DFT results

| formula | space group | case | theory | remark | result |
|---|---|---|---|---|---|
| cubic carbon | Fd-3m | shear plane (111), shear direction [-1-12], remaining stresses zero | r2SCAN | - | shortest C–C bond length at peak stress among bonds present in the unstrained crystal 1.44 Å; length of the longest original C–C bond at the stress maximum 1.71 Å |
| cubic nickel monoaluminide | Pm-3m | freestanding 3.04-nm-thick (110)-oriented thin film, 15 layers of atoms, upper face decorated with ordered fluorine adatoms (8.6 nm⁻²), J ∥ [001], T = 300 K, decomposed by projected weight in spheres around the atoms | r2SCAN | - | ballistic conductance projected onto layer 6 from the top (Al + Ni), normalized to the total 6.5 %; ballistic conductance projected onto layer 7 from the top (Al + Ni), normalized to the total 6.6 %; ballistic conductance projected onto layer 8 from the top (Al + Ni), normalized to the total 6.4 %; ballistic conductance projected onto layer 9 from the top (Al + Ni), normalized to the total 6.6 %; ballistic conductance projected onto layer 10 from the top (Al + Ni), normalized to the total 6.6 %; ballistic conductance projected onto layer 11 from the top (Al + Ni), normalized to the total 6.4 % |
| reaction of aqueous HF2⁻ with SiH(SiH3)2-Cl (a cluster model of Si after halogen etching) that breaks the Si-Cl bond | - | 3 additional explicit H₂O, etchant at 1 mol L⁻¹, associative reaction path | ωB97M-V/SMD//B3LYP-D4 | this method missed its lab check; rough, as its top isn't a saddle | activation free energy at 25 °C (largest rise from the reactants or any earlier minimum) 34.9 kJ/mol; log10(k_Eyring/s⁻¹) per bond at 25 °C with 1 mol/L etchant 6.7 |
| bare Ta(110) | - | ordered monolayer of the phosphonic acid C6H7O3P (R-PO(OH)2 → RPO3H* + ½ H2, R = phenyl), 4.35 molecules per nm², 2 per cell | rev-vdW-DF2 | this kind of calculation missed its lab check; such tilts were far too large | mean polar angle of the tail axes w.r.t. the surface normal 16.5 deg |
| polar Pca2₁ phase of Hf0.5Zr0.5O2 with 12.5 cat.% Sm and compensating vacancies on 3.12% of O sites | - | fully relaxed, one Hf14Zr14Sm4O62 special quasirandom structure (SQS), single-domain, x_1 along the long axis and x_3 along P, with P referenced to fluorite | r2SCAN | not checked against measurements; the polar phase is strongly distorted | piezo coefficient d31 0.0 pm/V; piezo coefficient d32 -1.5 pm/V; piezo coefficient d15 3.5 pm/V; piezo coefficient d24 11.6 pm/V |
| BCl2 + Cl⁺ + 2e⁻ channel in the electron ionization of gas-phase BCl3 | - | - | B2GP-PLYP-D3(BJ)//ωB97X-D3(BJ) | not checked against measurements | Eth (thermochemical, 0 K) 17.89 eV |
| SiO2(101) surface in the α-cristobalite phase with a silanol number of 4.9 OH/nm² (single silanols) | - | etch step (*O)3Si(OH) + H2O(g) → (*O)2Si(OH)2 + *OH (H2O breaking the Si-O back bond, with a neighbouring group of the surface as the proton's relay), 1.63 nm² slab model | transition-state theory on HSE06-D3(BJ)//r2SCAN+rVV10 with a ωB97M-V cluster correction | r2SCAN+rVV10 missed its lab check on barriers; a higher saddle may lie on the way; a lower path may exist | log10 of the forward rate per vacant site (s⁻¹) from the gas at a reactant partial pressure of 1 Torr and 25 °C -29.2; log10 of the forward rate per vacant site (s⁻¹) from the gas at a reactant partial pressure of 1 Torr and 250 °C -16.2; log10 of the forward rate per vacant site (s⁻¹) from the gas at a reactant partial pressure of 1 Torr and 600 °C -9.3; log10 of the forward rate constant (s⁻¹) at 25 °C, starting from the adsorbed reactant -28.9; log10 of the forward rate constant (s⁻¹) at 250 °C, starting from the adsorbed reactant -11.4; log10 of the forward rate constant (s⁻¹) at 600 °C, starting from the adsorbed reactant -2.2 |
| gaseous bis(1-dimethylamino-2-methyl-2-propoxo)germanium (Ge(dmamp)2) | - | C atom (bonded to 2 H, N and C; C-N 1.46 Å, C-C 1.54 Å), free molecule | r2SCAN on r2SCAN+rVV10 geometries | - | initial-state Bader charge of C (no core hole) 0.36 e; net Bader charge of the core-ionized carbon atom, core-hole charge included -0.73 e |
| CoSi2 | Fm-3m | randomly placed interstitial H atoms, 5.8 per 100 lattice sites, atoms at rest, averaged over directions | r2SCAN + Kubo-Greenwood on PBEsol geometries | not checked against measurements; the extrapolation to zero broadening is over 20% unsure | electrical resistivity in the T → 0 limit 7.5 μΩ·cm; concentration-normalised residual resistivity of the defects 1.3 μΩ cm per % of sites |
| CH3CH2CH2CH2 on Pt(111) | - | - | rev-vdW-DF2 | - | net Bader charge of the adsorbate 0.09 e; work-function difference between the surface with and without the adsorbate, one adsorbate per 1.29 nm² -0.60 eV; highest-frequency harmonic mode of the adsorbate 3009 cm^-1 |
| outward carbon transport at the TiSi2(111) surface (C54 phase, Si termination) | - | axes a < b < c, 1.5 C atoms/nm², from its most stable site 2.15 to 4.3 Å deep to that up to 2.15 Å deep | r2SCAN+rVV10 on rescaled rev-vdW-DF2 geometries | not checked against measurements; the clean surface is partly reconstructed | overall energy barrier without zero-point correction 0.55 eV |
| cubic gallium antimonide | F-43m | (110) antiphase boundary | r2SCAN | not checked against measurements | fault energy per unit area 197 mJ/m² |
| adsorbate-free Ru(0001) | - | band of the antisymmetric deformation of CH3 bonded to N (the lower in wavenumber of 2 such; 2 modes per cell) at the reacting site before the step NMe2* + H* → HNMe2 (earlier: HNMe2 dissociates at a bond to H), A_cell = 1.0 nm² | rev-vdW-DF2 | not checked against measurements | infrared intensity per cell for polarization perpendicular to the surface 0.0 km/mol |
| trigonal Al3Pt2 | P-3m1 | vacancy-mediated Al self-diffusion jump, diffusion step of 2.87 Å between crystallographically equivalent Al sites, Wyckoff position 2d, displacement 0.33, 0.67, -0.29 in lattice coordinates | RPBE + a wind-force scattering model | the same calculation in r2SCAN missed its lab check; its sign is often wrong in transition metals | electron-wind coefficient K = Z*_wind ρ for current along the jump (negative for a push along the electron flow) -75 μΩ·cm |
| interstitial oxygen in amorphous indium zinc oxide (In:Zn = 1:3) | - | at a site where it relaxes in charge state 0 to a peroxide ion, with O–Zn bonds of 1.98, 2.04 and 2.42 Å on one O and 1.98 and 2.04 Å on the other | HISS | a learned potential made the glass; not checked against measurements, and a related check on crystals missed; a single hole may be bound too weakly; one site in one model | correlation energy U -2.15 eV |
| a-InGaZnO4 (low density, 4.75 g/cc) | - | Zn atom (bonded to 4 O; 2.93 Å from the defect) at interstitial H (charge -1; as H on metal; nearest metals Zn at 1.7 Å, In at 1.8 Å, Zn at 2.9 Å, In at 3.2 Å and Ga at 3.3 Å) | HSE06 on r2SCAN geometries | such values missed their lab check; a learned potential made the glass; usually not the lowest form at this charge | ⁶⁷Zn quadrupolar coupling constant C_Q 33.5 MHz |
| interstitial titanium within the layer of free-standing single-layer 1T-HfS2 | - | - | r2SCAN+rVV10 + SOC | the same atoms are lower as another defect; such values missed their lab check | (2+/+) double donor level above the valence band 0.80 eV; (2+/+) double donor level below the conduction band 0.76 eV; (+2/+1) transition level referenced to vacuum -5.84 eV |
| amorphous carbon hydrogenated to 36 at.% H (model composition C96H54) | - | one Ar atom, one simulation cell's bottleneck, ring of 21 C atoms, centered 1.32 Å from the closest atom of the pristine glass, closest contact Ar···H = 2.17 Å | r2SCAN+rVV10 | the glass is a bond-switching model | length of the diffusive jump over the energy barrier 5.5 Å; largest shift in position of a glass atom from before to after the hop 0.5 Å; diffusion barrier of that individual hop from its less stable site, with coarser settings 1.40 eV; single-jump Ea from the more stable side (coarser settings) 2.07 eV |
| 5-atom titanium cluster on the (111) surface of aluminum | - | not reacted with the substrate | RPBE | the same calculation in r2SCAN+rVV10 missed its lab check; a larger cell may hold a lower, longer shape; rests on an intact structure that is metastable against reacting with the surface | energy of the heaped or upright form less the flat-lying form 0.46 eV |
| polar orthorhombic Hf0.5Zr0.5O2(001) thin film (space group Pca2_1) with silicon-terminated CoSi2(001) top and bottom electrodes shorted together | - | 8 cation planes thick, ordered alloy, fluorite-type CoSi2 strained to fit the film, abrupt single-domain model, polarization counted from cubic fluorite, at the interface that the polarization points away from | r2SCAN+rVV10 | not checked against measurements; the electrode is strained by up to 5.1% | interface distance d from the film's terminal cations to the electrode's first atomic layer 2.85 Å; buckling of the first electrode layer 0.09 Å; σ_Bader (electrode half next to the interface) 4.18 e/nm²; average Bader charge of the film's outermost O atoms -1.50 e; maximum height of the film's O atoms above its outermost cation plane 1.22 Å |
| bare monoclinic HfO2(-111) | - | surface Hf atom (bonded to 6 O, and to N of the adsorbate; 1.1 Å below the adsorbate-free surface's top heavy atom) beside intact adsorbed aniline, coverage 0.76 per nm² | HSE06 ΔSCF on r2SCAN+rVV10 geometries | its lab check passed, but had no case like this; less sure for a transition metal in a compound | Hf 4f7/2 chemical shift referenced to the substrate's own Hf 4f7/2 line 0.18 eV |
| the reaction TiF4(g) + 5/2 [AlI3]2(g) + 7/2 H2(g) → TiAl(s) + 4 AlFI2(g) + 7 HI(g) | - | - | rev-vdW-DF2 | this method missed its lab check, putting depositions too far uphill | ΔE_rxn (electronic) 8.82 eV; free energy change of the reaction at 200 °C, 1 bar of each gas 5.32 eV; free energy change of the reaction at 300 °C, 1 bar of each gas 4.67 eV; free energy change of the reaction at 400 °C, 1 bar of each gas 4.03 eV |
| Cl-terminated Si(001)-(2×1) under +1.5% biaxial strain | - | reaction SiH4(g) + Cl* → H* + SiH3Cl(g) (exchange with a surface group; the two bonds swap partners) at a surface Si atom, lateral cell area of 2.44 nm² | ωB97M-V//r2SCAN+rVV10 | not checked against measurements | adsorption energy before reaction (negative if bound) -0.15 eV; net reaction energy including product desorption, from separated reactants to separated products -0.01 eV; pre-desorption reaction energy, from separated reactants to adsorbed products -0.17 eV; ΔE_des of the gaseous product 0.16 eV |
| rocksalt magnesium oxide | - | As_Mg defect | HSE06 | a charge may not be stable; the host's gap may be too narrow | (0/−) acceptor level above the valence band 5.68 eV; (0/−) acceptor level below the conduction band 0.86 eV; (−/2−) double acceptor level above the valence band 5.81 eV; (−/2−) double acceptor level below the conduction band 0.72 eV; (2−/3−) triple acceptor level above the valence band 6.03 eV; (2−/3−) triple acceptor level below the conduction band 0.51 eV |